## Ag₈Zr [I4/mmm]
HSE06 hybrid DFT results
mean density of states in a window of roughly ±0.2 eV centred on E_F: 0.509 states/eV per atom